Calculations on BaB2Se4 (space group I4/m) with r2SCAN meta-GGA yield a bandgap pressure coefficient α_P of -31.6 meV/GPa, a theoretical bandgap volume deformation potential α_V of 0.84 eV, a theoretical derivative of the smallest direct gap with respect to ln V of 1.35 eV and an inverse volume compressibility of 26.7 GPa.
Calculations on Y6As2P3Se (space group C2/m) with r2SCAN meta-GGA yield an elastic stiffness constant C44 of 85.5 GPa, an elastic stiffness constant C55 of 54.4 GPa, an elastic stiffness constant C66 of 50.5 GPa, an elastic stiffness constant C15 of 15.9 GPa, an elastic stiffness constant C25 of -8.8 GPa and an elastic stiffness constant C35 of -7.0 GPa.
With r2SCAN meta-GGA, we obtain for Y5Sn13 (space group Immm) an optical absorption per unit volume of a small spherical particle in water between 400 and 700 nm of 13 μm²/μm³ and an optical absorption per unit volume of a small spherical particle in water between 700 and 1350 nm of 3.4 μm²/μm³.
With r2SCAN meta-GGA, we obtain for Ti2RhGe2 (space group P4/mbm) an Im ε_inter at ħω = 3 eV of 16 and an Im ε_inter at ħω = 5 eV of 9.7.